First-principles data

According to HSE03, BiSc₄Te₄ in C2/m has a density of states N(E) averaged over approximately EF ± 0.2 eV of 0.304 states/eV per atom.